Simulation summary

## Sc4AuZnGa2 [R-3m]
r²SCAN results
product of resistivity and electron mean free path along the least favourable axis: 19.1 ×10⁻¹⁶ Ω m²

## Cr<sub>2</sub>Ir<sub>3</sub>B<sub>5</sub> [Imm2]
r²SCAN results
product of resistivity and electron mean free path along the least favourable axis: 39.5 ×10⁻¹⁶ Ω m²

## ScNiPt<sub>4</sub>Ga<sub>2</sub> [P4/mmm]
r²SCAN results
product of resistivity and electron mean free path along the least favourable axis: 19.9 ×10⁻¹⁶ Ω m²
transport spin polarization P<sub>t</sub>: 34 %

## Zr6MoIr5 [Cmmm]
r²SCAN results
product of resistivity and electron mean free path along the least favourable axis: 13.6 ×10⁻¹⁶ Ω m²

## Zr<sub>5</sub>Ga<sub>2</sub>Ge [I4/mcm]
r²SCAN results
product of resistivity and electron mean free path along the least favourable axis: 30.7 ×10⁻¹⁶ Ω m²
transport spin polarization P<sub>t</sub>: 47 %

## YbAmO4 [R-3m]
r²SCAN results
product of resistivity and electron mean free path along the least favourable axis: 564 ×10⁻¹⁶ Ω m²
transport spin polarization P<sub>t</sub>: 100 %

## La<sub>2</sub>Pt<sub>4</sub>Zn<sub>5</sub> [Fmmm]
r²SCAN results
product of resistivity and electron mean free path along the least favourable axis: 24.4 ×10⁻¹⁶ Ω m²

## hexagonal Ir3ErB2 [P6/mmm]
r²SCAN results
product of resistivity and electron mean free path along the least favourable axis: 25.2 ×10⁻¹⁶ Ω m²